Simulation summary

When the (114)[1-10] symmetric tilt grain boundary in β-Sn is calculated with DFT-r2SCAN (remark: r2SCAN puts another bulk phase lower; a lower structure may exist; may depend on the cell's size), the distance of closest approach between Sn atoms is 2.95 Å.